DFT results

TASK run on MgPb2Sn2Se5 (space group Imm2), (010) surface, 12.0 Å film finished: calculated smallest direct gap = 1.848 eV
HSE06 hybrid DFT run on Sn2SiGe3 (space group I-4m2), (100) surface, 6.3 Å film, hydrogen-capped finished: calculated smallest direct gap = 1.438 eV
HSE06 hybrid DFT run on cubic AlNaCs2F6 (space group Fm-3m, #225) finished: calculated smallest direct gap = 9.055 eV
mBEEF run on (110) ordered HgSe0.5Te0.5 surface (space group Pmn2_1, #31), 8.0 Å film finished: calculated smallest direct gap = 1.496 eV
DFT-LDA run on ordered InSe0.75S0.25 (space group P2/m, #10), atomically thin sheet, 2 layers finished: calculated smallest direct gap = 1.056 eV
optB88-vdW run on LiRbTeCl6 (space group P312, #149) finished: calculated smallest direct gap = 3.138 eV
DFT-LDA run on BiPb2ScO6 (space group P2_1/c, #14) finished: calculated smallest direct gap = 1.317 eV
HSE06 hybrid DFT run on (100) AlAgMg2Se4 surface (space group I-42m, #121), 8.9 Å film finished: calculated smallest direct gap = 2.257 eV
r2SCAN meta-GGA run on Zn2ZrF8 (space group C2/m), (001) surface, 4.3 Å film finished: calculated smallest direct gap = 5.515 eV
r2SCAN meta-GGA run on CuInO3 (space group R3m), (11-20) surface, 10.2 Å film (remark: doubtful: the cells may differ in a second way, such as a distortion that only some of them made, so their differences needn't come from the stated change) finished: calculated smallest direct gap = 0.382 eV
GGA-PBEsol run on CsHIF7 (space group P-1) finished: calculated smallest direct gap = 4.830 eV
HSE06 hybrid DFT run on (001) Pd3K2Te4 surface (space group Fmmm, #69), 13.5 Å film finished: calculated smallest direct gap = 1.267 eV
HISS+SOC run on (100) CdCs2GeTe4 surface (space group I-42m, #121), 18.0 Å film finished: calculated smallest direct gap = 1.746 eV
HSE06@PBE run on Ga2AlP3 (space group C2), (100) surface, 11.6 Å film finished: calculated smallest direct gap = 1.935 eV
HISS run on H2P2ZrO6 (space group P-3) finished: calculated smallest direct gap = 7.235 eV, hole mass (harmonic mean over directions) = 2.300 m_e
WC run on (100) Zn3Cd2S3Se2 surface (space group Imm2, #44), 4.0 Å film finished: calculated smallest direct gap = 2.586 eV
TASK run on Ga2CaSiN4 (space group I-42m, #121) finished: calculated smallest direct gap = 3.395 eV
HSE06 hybrid DFT run on MgCuP (space group F-43m), (110) surface, 4.1 Å film finished: calculated smallest direct gap = 1.154 eV
HISS run on SrBaLi2Sb2 (space group P-3m1, #164) finished: calculated smallest direct gap = 1.742 eV, hole mass (harmonic mean over directions) = 0.229 m_e
HSE06+D3(BJ) run on ZrHfSe2Te2 (space group Pm, #6), atomically thin sheet, 1 layer finished: calculated smallest direct gap = 0.420 eV
SCAN+rVV10 run on (010) BiAuBaSe3 surface (space group P2_1/m, #11), 4.2 Å film (remark: doubtful: the cells may differ in a second way, such as a distortion that only some of them made, so their differences needn't come from the stated change) finished: calculated smallest direct gap = 1.642 eV
r²SCAN+rVV10 run on BSe (space group R-3m), sheet, 1 layer finished: calculated smallest direct gap = 3.655 eV
HSEsol run on TiIn2F6 (space group C2/m, #12) finished: calculated smallest direct gap = 2.515 eV
HSE06+D3(BJ) run on PbCdBr2I2 (space group C2/m), sheet, 4 layers finished: calculated smallest direct gap = 3.626 eV, hole mass (harmonic mean over directions) = 0.693 m_e
HSE06@PBE run on (110) anatase hafnium oxide surface (space group I4_1/amd, #141), 5.6 Å film finished: calculated smallest direct gap = 5.506 eV [experiment: bulk HfO2 (phase not stated): smallest direct gap 5.9 eV]
WC run on (110) ordered Cs0.2K0.8H surface (space group C2/m, #12), 11.5 Å film finished: calculated smallest direct gap = 2.584 eV
HISS run on Zn5SSe2Te2 (space group Cm, #8) finished: calculated smallest direct gap = 2.350 eV
HSE06 hybrid DFT run on (010) ordered Sn0.5Ge0.25Si0.25 surface (space group P2_1/m, #11), 4.3 Å film, hydrogen-capped finished: calculated smallest direct gap = 2.629 eV, surface energy relative to the bulk and H2 molecules = 0.303 J/m²
HSE06 hybrid DFT run on (110) ordered Ba0.5Sr0.5Te surface (space group P4/mmm, #123), 13.6 Å film finished: calculated smallest direct gap = 2.473 eV
HSE06 hybrid DFT run on LuMoO4Cl (space group P-1), (001) surface, 13.0 Å film finished: calculated smallest direct gap = 3.816 eV
sX-LDA run on (11-20) ScRbGeBr6 surface (space group P312, #149), 7.0 Å film finished: calculated smallest direct gap = 3.779 eV
r²SCAN+rVV10 run on Ga2AlBAs4 (space group Cm), (010) surface, 9.6 Å film finished: calculated smallest direct gap = 1.122 eV